crystal  system  method  remark  result
the reaction NH3* → NH2* + H* on Rh(211) precovered with 5.6 Cl per nm²  1.07 nm² cell  RPBE//rev-vdW-DF2  the barrier may be too high, as the path starts above the reactants' lowest state; the layer rearranges into a higher form than its reference, and a lower one may exist; any barrier to entering the layer is left out  energy of the activated complex relative to the reactant in the gas phase 1.05 eV
decomposition of surface-bound (CH3)2NNH2 to surface-bound CH3N(CH2)NH2 and H on Ru(0001) with 5.9 coadsorbed CH3 per nm²  1.02 nm² cell  optB88-vdW//rev-vdW-DF2  the same calculation in rev-vdW-DF2 missed its lab check on clean surfaces' barriers; any barrier to entering the layer is left out  energy of the activated complex relative to the reactant in the gas phase -0.54 eV
the reaction AlH3(N(CH3)3)* → AlH3* + N(CH3)3* on Al-terminated Al3Ti(110) precovered with 10.0 Cl per nm²  1.4 nm² cell  rev-vdW-DF2  this method missed its lab check on clean surfaces' barriers; the layer has a lower arrangement that the search missed; the barrier may be too high, as the path starts above the reactants' lowest state; the saddle has no imaginary mode on a rigid slab; the surface itself rearranges; the layer rearranges into a higher form than its reference, and a lower one may exist; may include a further rebuilding of the surface  energy of the activated complex relative to the reactant in the gas phase 0.57 eV; TS energy shift, covered minus clean surface, gas-referenced 1.46 eV
the reaction MoOCl4* → MoCl4* + O* on Mo(110) precovered with 7.1 CH3 per nm²  1.12 nm² cell  RPBE//rev-vdW-DF2  the barrier may be too high, as the path starts above the reactants' lowest state; the layer rearranges into a higher form than its reference, and a lower one may exist; any barrier to entering the layer is left out  energy of the activated complex relative to the reactant in the gas phase 0.88 eV